Ca + W system (two neutral atoms in free space), lowest state found, E(AB) − E(A) − E(B) by scalar-relativistic r2SCAN (remark: not checked against measurements) -> interaction energy (0.7 Å apart) 621.5 eV, interaction energy (0.8 Å apart) 369.7 eV, interaction energy (0.9 Å apart) 225.1 eV
Ca + Sn system (two neutral atoms in free space), lowest state found, E(AB) − E(A) − E(B) by scalar-relativistic ωB97M-V (remark: not checked against measurements) -> interaction energy (0.25 Å apart) 10320.4 eV, interaction energy (0.3 Å apart) 6792.9 eV, interaction energy (0.35 Å apart) 4580.5 eV, interaction energy (0.4 Å apart) 3217.0 eV, interaction energy (0.45 Å apart) 2335.4 eV, interaction energy (0.5 Å apart) 1746.2 eV